First-principles data

[r2SCAN+rVV10] C dangling bond with three Si back bonds near the interface of SiO₂ on 4H-SiC{0001} polar faces, 0.8 Å into the 4H-SiC from interface 2, the C face, (000-1), of 4H-SiC against SiO2, total charge 0, reaction: C• + H2 → C-H + H (remark: one path at one site in one model; the products have a lower arrangement; the same calculation in HSE06 missed its lab check): energy change from the isolated neutral dangling bond and gaseous H₂ to the final state = 0.39 eV
[RPBE] threefold-coordinated N with a dangling bond (bonded to three Ga) near Si₃N₄/GaN interfaces on polar GaN faces, 0.9 Å into the GaN from interface 2, the N face, (000-1), of GaN against Si3N4, total charge 0, reaction: N• + H2 → N-H + H (remark: one path at one site in one model; the released atom ends up bonded, not free; not checked against measurements): energy change from the isolated neutral dangling bond and gaseous H₂ to the final state = 0.15 eV, ΔE of reaction, isolated reactants to isolated products = 0.29 eV